Crystal & Space group & Functional & Remark & Energy relative to the Cmme structure [meV/atom] \\
\hline
MoTi & Cmmm, No. 65 & r2SCAN meta-GGA & doubtful: it includes the strain energy of another functional's geometry & -59.83 \\
WNb & Pm$\bar{3}$m, No. 221 & MACE-MPA-0 (machine-learned potential) & - & -3.93 \\